## SnSiC4N8 [P-43m]
r2SCAN results
remark: doubtful: the cell and its end members may not have kept one structure
mixing energy relative to SiC2N4 and SnC2N4 in the Pn-3m structure: -0.587 meV per atom